Simulation summary

[G0W0 from r2SCAN] double perovskite Ba2MgWO6: lowest direct QP gap from one-shot GW starting from r2SCAN = 4.84 eV, r2SCAN-based G0W0 direct–fundamental gap difference = 0.06 eV
[hybrid DFT (HSE06)] Rb2CaSiS4 in I-42m: calculated VBM–CBM gap = 4.3 eV